Calculated properties

Task: estimate the PET-OMat-S+D3(BJ) (machine-learned potential) result for In₃GaAl₂N₆ (C2, #5).
Answer: lowest zone-centre optic mode frequency (negative when imaginary) 121.3 cm-1